Relaxed structures from a DFT study of a Si vacancy near the interface of SiO2 on relaxed Si0.5Ge0.5(001)

They can include metastable forms and reference structures, such as a clean host or a free molecule. Learned potentials proposed many of the starting structures, and made any amorphous part.

A periodic cell (Ge94H8O144Si177, charge +1, net moment 1 μB), relaxed in HSE06:
423
Lattice="11.1006 11.1006 0 -11.1006 11.1006 0 0.0499 0.6202 30.3851" pbc="T T T"
O 1.853 1.966 0.018
O -7.45 11.277 0.018
O -0.669 5.49 0.069
H -8.411 8.413 0.077
O -0.557 16.597 0.145
O -0.13 11.472 0.308
O 5.393 9.197 0.414
O -5.846 9.306 0.431
Ge 1.691 7.302 0.465
O 3.539 10.952 0.452
Ge -4.328 12.298 0.476
Ge 6.62 12.279 0.489
Ge 1.726 18.408 0.492
Si 4.74 4.814 0.72
Si -4.458 6.336 0.701
Si 4.72 15.912 0.69
Si -1.138 10.272 0.79
Si 0.969 12.58 0.799
Si -4.463 17.437 0.751
Si -1.558 4.432 0.923
Si -1.534 15.554 0.918
Si 9.638 9.9 1.018
Si -8.427 12.04 1.068
Si -5.264 8.359 1.642
Si 5.845 8.317 1.725
O -9.387 10.944 1.831
Si 2.712 11.429 1.82
Si 2.867 5.741 1.869
Ge 0.128 8.565 1.909
Ge -5.373 14.069 1.871
Ge 5.632 14.054 1.908
Si 2.877 16.835 1.891
Ge -0.073 2.974 2.009
Si -2.821 11.269 2.038
Ge 0.056 19.472 1.985
Si 8.168 11.324 2.072
Ge -0.117 14.127 2.126
Si -2.883 5.696 2.308
Si -2.898 16.741 2.313
Ge -7.083 12.817 3.019
Si 1.438 4.38 3.25
Ge -6.867 7.243 3.182
Ge 4.223 7.197 3.225
Si -4.131 9.763 3.242
Si -9.802 10.01 3.166
Ge -1.374 7.224 3.342
Si 6.954 9.745 3.322
Si 1.543 9.9 3.288
Ge 4.118 12.719 3.277
Si 1.461 15.481 3.304
Ge -1.478 1.61 3.426
Ge -1.495 12.676 3.473
Si -4.139 15.27 3.545
Si 6.933 15.32 3.514
Ge -1.448 18.214 3.457
Si -8.298 8.662 4.541
Ge -5.673 11.232 4.459
Si 2.774 3.015 4.63
Ge 5.515 11.213 4.646
Ge -0.035 0.15 4.719
Ge -5.602 5.732 4.704
Ge 0.015 5.725 4.674
Ge 5.516 5.686 4.71
Si 2.853 8.543 4.697
Si -2.758 8.561 4.745
Ge 0.052 11.227 4.689
Si 2.785 14.109 4.713
Ge 0.049 16.794 4.747
Si 8.333 8.547 4.807
Si -2.796 2.956 4.887
Si -2.774 14.021 4.927
Ge 1.435 1.587 6.048
Si -6.98 9.94 6.014
Ge 1.459 18.309 6.021
Si 4.098 4.34 6.091
Si -1.375 4.366 6.122
Ge -4.114 7.101 6.086
Ge 1.452 7.126 6.069
Si -1.387 9.905 6.108
Si 4.151 9.893 6.112
Ge -4.242 12.559 6.067
Ge 6.929 12.585 6.139
Ge 1.434 12.67 6.092
Si 4.11 15.479 6.112
Ge -4.134 18.173 6.122
Si 9.693 9.906 6.157
Si -1.374 15.443 6.17
Ge -5.556 8.566 7.418
Ge 0.034 2.986 7.481
Si -2.762 5.702 7.499
Si 2.761 5.696 7.487
Ge 0.019 8.529 7.487
Ge 5.563 8.534 7.493
Si -2.795 11.226 7.47
Si 8.327 11.238 7.538
Si -8.32 11.262 7.456
Si 2.789 11.252 7.494
Ge -5.577 14.061 7.465
Ge 0.037 14.07 7.517
Ge 5.534 14.086 7.483
Si -2.758 16.792 7.523
Si 2.762 16.854 7.468
Ge 0.027 19.641 7.502
Ge 4.145 18.248 8.844
Si -4.119 4.327 8.873
Si 1.424 4.338 8.884
Ge -1.409 7.116 8.887
Ge 4.134 7.109 8.865
Si -9.657 9.905 8.881
Si -4.14 9.88 8.857
Si 1.433 9.886 8.884
Si 6.972 9.878 8.898
Ge -6.979 12.665 8.883
Ge -1.425 12.651 8.861
Ge 4.133 12.672 8.895
Ge 9.711 12.671 8.879
Si -4.131 15.406 8.868
Si 1.429 15.466 8.872
Ge -1.405 18.217 8.898
Ge -5.549 16.787 10.248
Ge 5.554 16.812 10.236
Si -2.75 2.974 10.265
Si 2.78 2.987 10.274
Ge -0.002 5.675 10.271
Si -2.802 8.527 10.252
Si 2.784 8.513 10.273
Si 8.313 8.525 10.276
Ge 0.012 11.249 10.271
Ge -5.525 11.257 10.264
Ge 5.576 11.261 10.283
Si -2.76 14.061 10.262
Si 2.783 14.105 10.266
Ge 0.002 16.778 10.279
Si 2.793 19.629 10.271
Ge 0.034 22.361 10.285
Si -6.933 9.889 11.643
Si -1.432 9.876 11.618
Si 4.159 9.881 11.64
Si 4.146 15.459 11.641
Si -1.417 20.985 11.625
Si -1.408 4.316 11.671
Ge -4.145 7.113 11.662
Ge 1.43 7.068 11.66
Ge -9.656 12.697 11.696
Ge -4.103 12.675 11.682
Ge 1.434 12.695 11.672
Ge 7.007 12.682 11.683
Si -6.959 15.444 11.652
Si -1.413 15.408 11.663
Ge -4.149 18.202 11.663
Ge 1.436 18.18 11.657
Si -2.783 5.679 13.024
Ge -0.045 8.48 12.976
Si -2.735 11.234 13.049
Si 8.373 11.239 13.05
Si -8.254 11.264 13.025
Si 2.836 11.258 13.016
Ge -5.51 14.148 13.05
Ge 5.592 14.158 13.038
Si -2.79 16.766 13.02
Ge -0.039 19.586 12.984
Ge 0.019 3.007 13.111
Si 2.774 5.644 13.079
Ge -5.572 8.515 13.077
Ge 5.519 8.508 13.073
Ge 0.016 14.099 13.1
Si 2.777 16.751 13.075
Si 1.388 9.869 14.26
Si 1.392 20.984 14.26
Ge -1.394 7.009 14.418
Si -4.073 9.842 14.413
Si 7.023 9.84 14.395
Ge -6.844 12.678 14.424
Ge 4.251 12.682 14.404
Ge -1.406 18.104 14.406
Ge 4.06 7.094 14.477
Ge -1.398 12.662 14.469
Ge 9.703 12.671 14.473
Si 1.445 15.418 14.544
Si -4.16 15.54 14.502
Si 6.941 15.548 14.492
Ge 4.068 18.2 14.47
Si 1.45 4.321 14.559
Si 2.599 8.516 15.749
Si 2.607 19.628 15.73
Si -2.721 8.463 15.782
Ge -5.386 11.241 15.816
Ge 0.087 11.195 15.762
Ge 5.718 11.246 15.792
Si -2.781 14.123 15.802
Si 8.316 14.135 15.796
Si -2.741 19.557 15.768
Ge 0.089 22.309 15.768
Si -8.277 13.967 15.885
Si 2.818 13.963 15.871
Ge 0.049 5.741 15.971
Ge 5.52 5.837 15.96
Ge 0.037 16.832 15.952
Ge 5.526 16.939 15.953
Ge 3.755 10.256 16.848
Ge -7.355 10.256 16.866
Si -0.929 20.501 16.936
Si -0.906 9.397 16.968
Si 2.016 11.943 16.954
Si -9.085 11.956 16.97
Si 0.807 18.849 17.083
Si 0.82 7.736 17.155
Si -3.962 12.663 17.172
Si 7.137 12.666 17.156
Si -6.873 15.347 17.23
Si 4.225 15.346 17.208
Ge -1.27 4.138 17.316
Si -4.139 7.305 17.284
Si 6.953 7.304 17.296
Ge -1.27 15.231 17.32
H -0.282 3.056 17.772
H -0.274 14.157 17.776
O -2.748 12.027 18.102
O 8.37 12.044 18.077
O -3.417 6.193 18.214
O -3.431 17.266 18.198
O -4.722 8.423 18.348
H -7.165 9.862 18.327
H 3.956 9.873 18.309
O 3.304 16.167 18.336
O 3.311 5.064 18.361
O 6.394 8.399 18.393
Si -5.617 13.726 18.41
Si 5.471 13.719 18.389
O -1.306 9.853 18.501
O -1.353 20.925 18.474
O 1.822 11.835 18.613
O -9.275 11.874 18.629
O 1.02 18.743 18.732
O 1.028 7.61 18.81
O -6.756 12.605 18.788
O 4.32 12.615 18.78
Si -2.29 5.415 19.064
Si -2.299 16.515 19.064
Si -2.199 10.992 19.215
Si 8.889 10.991 19.188
O 0.906 5.122 19.496
Si 2.891 12.63 19.535
O 0.904 16.264 19.477
Si 2.411 4.575 19.618
Si -8.178 12.622 19.558
O 2.252 14.093 19.581
Si 2.39 15.669 19.578
O -1.263 17.639 19.623
O 2.33 2.996 19.676
O -1.253 6.517 19.664
Si -4.535 9.055 19.829
Si 6.541 9.094 19.85
O 7.544 10.356 19.829
O 6.056 14.245 19.803
O -5.037 14.252 19.828
Si 0.337 17.742 19.804
Si 0.345 6.591 19.876
O -3.51 10.296 19.86
O -3.013 4.697 20.328
O 9.847 11.708 20.297
O -1.277 11.751 20.325
O -3.03 15.836 20.349
O -5.97 9.579 20.395
O 5.072 9.576 20.361
O -3.997 7.935 20.884
Si -4.462 15.306 20.888
Si 6.64 15.302 20.852
O 2.985 5.056 21.033
O 7.107 8.072 20.989
O -7.909 12.058 21.03
O 3.152 12.124 21.03
O 3.005 16.076 21.004
O 5.589 16.527 20.953
O -5.541 16.493 21.055
O 3.844 18.516 21.114
O 0.708 18.145 21.317
O 0.692 6.907 21.421
O 3.928 7.43 21.352
Si -6.765 8.868 21.621
Si 4.181 17.002 21.565
Si 4.174 5.882 21.708
Si 4.325 8.956 21.668
Si 10.43 11.328 21.764
Si -0.699 11.387 21.8
O -1.065 9.832 22.005
O -10.171 11.386 22.016
O -1.113 20.898 22.002
O -8.016 9.734 22.143
O 2.998 9.768 22.072
O 0.897 11.499 22.059
Si -8.575 11.256 22.249
Si 2.49 11.301 22.24
O -4.28 14.543 22.288
O 6.783 14.536 22.252
Si -4.204 7.917 22.494
Si 6.856 8.116 22.593
O -5.664 8.579 22.796
O 5.458 8.916 22.849
O -1.452 12.3 22.892
O 9.721 12.257 22.866
Si 0.53 17.879 22.893
Si 0.52 6.748 23.02
O -4.036 6.422 23.077
O -4.327 17.705 23.139
O -3.104 8.798 23.237
O 4.193 16.874 23.175
O 4.068 5.625 23.306
Si -1.531 9.051 23.326
O -0.07 16.424 23.258
O 8.039 8.828 23.408
Si -1.477 20.163 23.381
O 0.006 5.312 23.546
O -0.619 7.761 23.498
O -0.579 18.86 23.491
O -8.104 11.843 23.682
O 3.032 11.796 23.678
O 1.929 18.099 23.663
O 1.911 7.009 23.799
Si 6.495 14.125 23.778
Si -4.638 14.186 23.817
O 5.063 13.42 23.953
O -6.071 13.471 23.965
O -1.467 3.387 24.132
Si -1.951 13.023 24.241
O 7.552 12.985 24.214
Si 9.159 12.976 24.185
O -1.388 14.509 24.239
O -3.558 13.098 24.315
Si 3.2 17.386 24.349
Si 3.141 6.227 24.498
Si -1.028 16.032 24.502
Si -3.839 5.861 24.588
O -1.362 9.915 24.638
Si -3.959 17.056 24.575
Si -0.984 4.788 24.707
O 6.615 15.477 24.674
O -4.583 15.566 24.674
O -2.358 16.934 24.65
O -1.104 21.022 24.665
Si 3.99 12.527 24.754
Si -7.135 12.562 24.763
O -2.262 5.759 24.929
O 2.753 16.116 25.221
O 3.973 7.316 25.346
O 3.958 18.445 25.296
O 2.665 5.035 25.49
O -4.542 6.923 25.593
O -1.437 12.292 25.585
O 9.684 12.302 25.561
O 3.076 13.544 25.602
O -8.033 13.543 25.689
O -4.537 18.071 25.709
O -6.393 11.51 25.761
O 4.688 11.514 25.825
Si -0.953 10.789 25.88
Si 10.285 10.854 25.905
O -0.232 16.191 25.894
O 0.654 10.73 26.046
O -0.231 4.548 26.125
O -10.322 10.943 26.163
Si -5.879 7.538 26.285
Si 3.155 14.99 26.288
Si 5.194 7.558 26.373
Si 3.155 3.846 26.474
O -5.788 9.107 26.667
O 5.222 9.126 26.778
O 4.602 15.28 26.939
Si -6.489 10.518 27.044
O -6.447 15.277 26.973
Si 4.487 10.536 27.11
O -1.633 10.176 27.215
O 9.602 10.213 27.236
O 2.896 10.346 27.332
O -8.066 10.313 27.373
Si 1.424 10.958 27.447
O 2.148 15.007 27.527
Si -0.487 16.195 27.474
Si -9.519 10.946 27.566
O 5.004 17.791 27.648
Si -0.379 4.796 27.711
O 4.969 6.7 27.726
O 1.338 12.525 27.772
O -1.981 16.72 27.828
O 2.356 3.73 27.874
O -1.9 5.301 27.962
O -0.287 14.701 28.098
Si 5.171 16.243 28.097
Si -5.913 16.25 28.139
O 0.552 17.265 28.132
O 0.617 6.002 28.159
O -9.558 12.417 28.18
Si 1.173 14.018 28.322
O -4.364 15.832 28.292
O 6.709 15.774 28.271
O -5.824 11.116 28.41
O 5.025 11.142 28.536
O -0.015 3.473 28.628
Si -0.937 9.657 28.572
O 0.614 10.154 28.594
Si -0.836 20.814 28.611
O 0.749 21.127 28.611
O -0.873 8.06 28.713
Si 1.458 2.778 28.821
O -0.954 19.255 28.946
Si -3.118 5.311 29.015
Si -3.1 16.543 28.974
Si 0.178 7.001 29.364
Si 0.175 18.164 29.422
O 4.413 16.098 29.52
O -3.62 6.755 29.615
H 7.436 13.368 29.646
O -6.663 16.067 29.559
H -3.514 13.453 29.659
O -3.629 17.936 29.656
O -1.756 10.282 29.811
O 9.524 10.557 29.803
O 1.577 14.001 29.878
Si -5.914 11.346 30.03
O -2.486 15.584 30.14
Si 5.042 11.257 30.17
O -2.605 4.396 30.264
H 2.766 8.916 30.308

A periodic cell (Ge94H8O144Si177), relaxed in HSE06:
423
Lattice="11.1006 11.1006 0 -11.1006 11.1006 0 0.0499 0.6202 30.3851" pbc="T T T"
O 1.103 2.684 0.002
O -0.788 5.701 0.014
O -0.646 16.566 0.098
H 2.722 19.366 0.062
O -0.145 11.466 0.339
Ge 1.677 7.348 0.439
O 5.432 9.16 0.381
O -7.795 10.924 0.379
O 3.632 10.972 0.448
O -5.921 9.188 0.513
Ge 6.803 12.197 0.49
Ge 1.738 18.303 0.541
Ge -4.578 12.24 0.552
Si 4.708 4.802 0.748
Si -4.477 6.314 0.728
Si 4.756 15.834 0.71
Si -1.575 4.512 0.788
Si -1.184 10.287 0.804
Si 0.986 12.557 0.797
Si -4.464 17.386 0.775
Si -1.576 15.495 0.884
Si -0.657 21.427 1.016
O -10.349 11.256 1.072
Ge 0.134 3.064 1.563
Si -5.294 8.286 1.732
Si 5.926 8.314 1.701
Si -8.79 11.113 1.684
Si 2.763 11.42 1.796
Si 2.892 5.815 1.858
Ge 0.105 8.575 1.906
Ge -5.601 13.987 1.945
Ge 5.726 13.964 1.876
Si 2.909 16.738 1.914
Si 8.484 11.246 1.985
Si -2.911 11.259 2.023
Ge 0.141 19.433 2.032
Ge -0.121 14.1 2.112
Si -2.869 5.647 2.293
Si -2.915 16.648 2.329
Si 1.507 4.357 3.141
Ge -7.263 12.612 3.117
Ge -1.235 1.631 3.236
Ge 4.279 7.236 3.213
Si 7.131 9.75 3.227
Ge -6.836 7.105 3.256
Ge -1.368 7.189 3.327
Si -4.145 9.726 3.279
Si 1.559 9.894 3.264
Ge 4.182 12.679 3.264
Si 1.474 15.416 3.32
Si -9.552 9.66 3.406
Ge -1.53 12.653 3.446
Ge -1.403 18.149 3.404
Si -4.217 15.193 3.546
Si 7.008 15.229 3.502
Ge -5.696 11.159 4.525
Si 2.744 2.981 4.649
Ge 0.05 5.666 4.606
Ge -11 11.184 4.64
Ge 5.629 11.161 4.572
Ge 5.517 5.678 4.707
Si -2.744 8.517 4.75
Si 2.885 8.546 4.677
Ge 0.045 11.208 4.661
Si 2.824 14.048 4.707
Ge 0.053 16.736 4.746
Ge 5.575 16.717 4.725
Si -2.604 2.901 4.783
Si -8.179 8.406 4.785
Si 8.392 8.492 4.766
Si -2.804 13.979 4.924
Ge 1.487 7.084 6.015
Ge 7.059 12.546 6.046
Si -1.317 4.338 6.108
Si 4.1 4.319 6.078
Ge -4.082 7.047 6.099
Si -6.921 9.85 6.119
Si -1.368 9.87 6.098
Si 4.22 9.886 6.068
Si 9.761 9.879 6.09
Ge -4.24 12.505 6.087
Ge -9.656 12.638 6.071
Ge 1.45 12.627 6.078
Si 4.153 15.4 6.125
Ge 1.474 18.143 6.133
Ge -4.1 18.155 6.097
Si -1.375 15.393 6.16
Ge 5.63 14.017 7.436
Ge 0.056 2.946 7.491
Si -2.711 5.661 7.494
Si 2.775 5.672 7.477
Ge -5.493 8.496 7.485
Ge 0.053 8.485 7.453
Ge 5.594 8.507 7.471
Si -8.293 11.224 7.482
Si -2.774 11.183 7.479
Si 2.835 11.218 7.463
Si 8.388 11.188 7.497
Ge -5.57 14.036 7.458
Ge 0.051 14.027 7.508
Si 2.806 16.737 7.531
Si -2.742 16.765 7.511
Ge 0.058 19.608 7.491
Ge 4.157 7.089 8.846
Si -4.079 4.285 8.861
Si 1.446 4.31 8.882
Ge -1.372 7.089 8.879
Si -4.094 9.841 8.89
Si 1.471 9.849 8.854
Si -9.64 9.868 8.89
Si 7.009 9.852 8.871
Ge -6.957 12.641 8.893
Ge -1.405 12.616 8.861
Ge 4.189 12.636 8.861
Ge 9.727 12.633 8.876
Si -4.119 15.384 8.858
Si 1.447 15.388 8.904
Ge -1.389 18.196 8.884
Ge 4.169 18.188 8.873
Ge -5.534 16.768 10.239
Ge 5.591 16.762 10.243
Ge 0.023 5.649 10.271
Si -2.755 8.493 10.268
Si 2.81 8.487 10.264
Ge -5.499 11.234 10.268
Ge 0.045 11.21 10.254
Ge 5.612 11.228 10.267
Si -2.743 14.041 10.251
Si 2.828 14.048 10.265
Si 8.375 14.038 10.267
Si -8.3 14.068 10.278
Ge 0.021 16.754 10.268
Si -2.767 19.604 10.267
Si 2.813 19.596 10.277
Ge 0.05 22.332 10.288
Si -6.918 9.87 11.64
Si -1.396 9.855 11.623
Si 4.185 9.859 11.628
Si 4.168 15.424 11.645
Si -1.406 20.965 11.629
Si -1.389 4.293 11.669
Ge 1.451 7.05 11.656
Ge -4.12 7.084 11.662
Ge -9.643 12.678 11.694
Ge -4.084 12.662 11.681
Ge 1.465 12.655 11.666
Ge 7.023 12.655 11.685
Si -6.943 15.431 11.652
Si -1.4 15.394 11.653
Ge -4.134 18.188 11.653
Ge 1.445 18.157 11.659
Si -2.765 5.655 13.027
Ge -0.017 8.462 12.984
Si -8.24 11.249 13.023
Si -2.712 11.223 13.042
Si 2.864 11.233 13.012
Ge -5.493 14.138 13.048
Ge 5.613 14.133 13.046
Si -2.773 16.759 13.014
Ge -0.027 19.57 12.988
Ge 0.035 2.99 13.113
Si 2.788 5.63 13.082
Ge -5.555 8.498 13.067
Ge 5.54 8.493 13.071
Si 8.387 11.22 13.062
Ge 0.036 14.082 13.079
Si 2.791 16.73 13.069
Si 1.41 9.863 14.258
Si 1.4 20.979 14.26
Ge -1.385 6.997 14.417
Si -4.065 9.84 14.399
Si 7.034 9.825 14.411
Ge -6.839 12.675 14.421
Ge 4.268 12.662 14.409
Ge -1.4 18.098 14.415
Ge 4.072 7.09 14.47
Ge -1.384 12.661 14.461
Ge 9.714 12.665 14.483
Si 1.451 15.405 14.535
Si -4.149 15.543 14.494
Si 6.951 15.536 14.497
Ge 4.073 18.193 14.459
Si 1.458 4.311 14.564
Si 2.62 8.519 15.743
Si 2.616 19.624 15.727
Si -2.719 8.462 15.766
Ge -5.381 11.238 15.808
Ge 0.105 11.199 15.753
Ge 5.73 11.234 15.811
Si -2.774 14.127 15.79
Si 8.326 14.132 15.808
Si -2.729 19.549 15.794
Ge 0.105 22.307 15.775
Si -8.266 13.964 15.892
Si 2.824 13.953 15.857
Ge 5.526 16.939 15.946
Ge 0.054 5.734 15.975
Ge 5.53 5.841 15.955
Ge 0.047 16.825 15.954
Si -0.908 9.406 16.945
Ge -7.349 10.255 16.864
Ge 3.761 10.254 16.868
Si 2.026 11.948 16.962
Si -9.072 11.956 16.989
Si -0.92 20.514 16.956
Si 0.825 7.752 17.116
Si 0.813 18.852 17.083
Si -3.971 12.677 17.156
Si 7.138 12.672 17.169
Si -6.87 15.364 17.229
Si 4.207 15.353 17.194
Ge -1.277 4.151 17.338
Si -4.152 7.327 17.27
Si 6.952 7.301 17.317
Ge -1.271 15.23 17.322
H -0.293 3.078 17.82
H -0.28 14.153 17.785
O -2.737 12.05 18.069
O 8.374 12.078 18.107
O -3.428 6.222 18.206
O -3.472 17.227 18.207
O 3.307 5.116 18.333
O -4.742 8.45 18.327
H -7.16 9.86 18.323
H 3.955 9.869 18.33
O 3.26 16.172 18.304
O 6.418 8.394 18.431
Si -5.615 13.747 18.42
Si 5.465 13.746 18.382
O -1.314 9.862 18.479
O -1.331 20.968 18.493
O 1.825 11.871 18.621
O -9.257 11.88 18.652
O 1.026 18.75 18.733
O 1.036 7.665 18.771
O -6.751 12.634 18.833
O 4.325 12.648 18.821
Si -2.3 5.462 19.069
Si -2.308 16.513 19.065
Si -2.201 11.012 19.184
Si 8.901 11.024 19.214
O 0.908 5.193 19.503
O 0.859 16.276 19.466
O 2.302 3.051 19.601
Si 2.409 4.63 19.593
O -1.257 6.576 19.633
Si -8.188 12.678 19.574
Si 2.886 12.662 19.557
O 2.253 14.125 19.624
Si 2.355 15.703 19.564
O -1.29 17.675 19.578
Si 0.34 6.668 19.844
Si -4.57 9.112 19.797
O -3.529 10.34 19.82
O 7.554 10.379 19.84
O -5.006 14.282 19.822
O 6.083 14.319 19.761
Si 0.308 17.762 19.794
Si 6.558 9.113 19.878
O -6.006 9.659 20.342
O 9.841 11.746 20.338
O -1.28 11.772 20.293
O -3.04 4.798 20.356
O 5.083 9.591 20.379
O -3.007 15.85 20.379
Si 6.59 15.405 20.819
O -4.048 8.013 20.881
Si -4.454 15.333 20.897
O 5.516 16.611 20.864
O 3.003 5.079 21.009
O 7.134 8.124 21.04
O 2.949 16.184 20.974
O -5.523 16.533 21.041
O 3.125 12.141 21.05
O -7.954 12.201 21.085
O 3.823 18.617 21.125
O 0.643 18.177 21.31
O 0.68 7.058 21.37
O 3.936 7.453 21.378
Si 4.136 17.091 21.54
Si -6.801 8.985 21.592
Si 4.188 5.899 21.706
Si 4.329 8.98 21.688
Si -0.734 11.42 21.783
Si 10.404 11.417 21.829
O -1.164 9.885 22.005
O -8.071 9.833 22.088
O 2.994 9.784 22.082
O -10.199 11.509 22.096
O 0.863 11.479 22.053
O -1.123 20.992 22.096
O 6.656 14.671 22.237
Si 2.458 11.308 22.251
Si -8.597 11.357 22.292
O -4.322 14.578 22.305
Si -4.279 8.008 22.485
Si 6.864 8.176 22.641
O -5.69 8.772 22.773
O -1.468 12.378 22.848
O 5.454 8.961 22.876
O 9.663 12.355 22.904
Si 0.477 17.934 22.892
Si 0.481 6.811 22.953
O -4.286 6.503 23.052
O 4.132 16.932 23.149
O -4.324 17.758 23.166
O -0.213 5.392 23.291
O 4.083 5.61 23.297
O -3.104 8.737 23.269
Si -1.555 9.102 23.349
O -0.111 16.482 23.273
O -0.529 7.902 23.546
O 8.024 8.907 23.479
O -0.617 18.917 23.505
Si -1.486 20.244 23.47
O 1.882 18.156 23.642
O 2.968 11.808 23.698
O -8.06 11.851 23.737
O 1.873 6.904 23.753
Si -4.662 14.229 23.842
Si 6.358 14.232 23.75
O 4.941 13.499 23.922
O -6.114 13.564 24.028
O 7.421 13.09 24.132
O -1.551 3.448 24.226
Si -1.984 13.089 24.199
Si 9.022 13.051 24.203
O -1.504 14.602 24.169
O -3.594 13.106 24.299
Si 3.145 17.439 24.332
Si -1.124 4.942 24.549
Si 3.114 6.173 24.478
Si -1.073 16.089 24.514
Si -4.015 5.962 24.557
O -1.462 10.015 24.638
Si -3.973 17.109 24.608
O -4.564 15.605 24.7
O 6.467 15.567 24.673
O -2.37 17.03 24.707
O -2.42 5.883 24.756
Si -7.123 12.598 24.837
Si 3.923 12.57 24.759
O -1.069 21.059 24.77
O 2.716 16.16 25.201
O 3.908 7.284 25.34
O 3.874 18.52 25.277
O 2.628 4.976 25.444
O -1.399 12.403 25.537
O -4.657 7.02 25.611
O 9.366 12.309 25.589
O 3.003 13.581 25.611
O 6.508 7.009 25.726
O -6.273 11.615 25.83
O 4.663 11.57 25.817
O -8.09 13.502 25.773
O -0.282 4.967 25.919
Si -0.977 10.886 25.859
O -0.269 16.161 25.906
O 0.629 10.755 26.016
Si 10.149 10.97 25.995
O -10.505 11.356 26.242
Si -6.004 7.618 26.315
Si 3.095 15.036 26.282
Si 5.119 7.564 26.375
Si 3.044 3.834 26.518
O 5.13 9.14 26.748
O -5.959 9.176 26.755
O 4.545 15.305 26.932
O -6.564 15.261 27.034
Si -6.585 10.638 27.102
Si 4.466 10.58 27.102
O -1.667 10.338 27.214
O -8.186 10.654 27.195
O 9.558 10.266 27.335
O 2.872 10.441 27.334
Si 1.394 11.037 27.415
Si -0.529 5.027 27.503
O 2.095 15.082 27.527
Si -0.539 16.236 27.486
Si -9.627 11.199 27.593
O 4.864 17.828 27.647
O 4.902 6.7 27.725
O 1.272 12.609 27.688
O -2.019 5.604 27.79
O -2.051 16.715 27.813
O 2.154 3.795 27.855
O 0.554 6.067 28.13
Si 5.107 16.283 28.082
O 0.465 17.354 28.107
O -0.346 3.57 28.204
O -0.319 14.764 28.158
O 6.667 15.886 28.18
Si -5.98 16.251 28.157
Si 1.139 14.07 28.321
O -4.431 15.822 28.27
O 0.838 21.076 28.438
Si -0.957 9.768 28.545
O 5.057 11.147 28.519
O -9.753 12.545 28.469
O -0.856 8.173 28.595
O 0.589 10.273 28.588
O -6.1 11.127 28.589
Si -0.751 20.901 28.67
Si 1.078 3.012 28.798
Si -3.172 5.464 28.905
Si -3.154 16.498 28.967
O -0.954 19.36 29.073
Si 0.15 7.109 29.304
O 4.416 16.082 29.529
Si 0.131 18.193 29.456
O 4.397 4.978 29.586
O -3.705 6.85 29.599
H 7.487 13.391 29.613
H -3.867 13.372 29.661
O -3.663 17.885 29.668
O -1.786 10.314 29.81
O 9.94 10.797 29.865
O 1.581 13.971 29.862
O -2.59 4.501 30.086
O -2.539 15.511 30.115
Si -6.208 11.248 30.227
Si 5.132 11.245 30.16
H 2.743 8.986 30.306
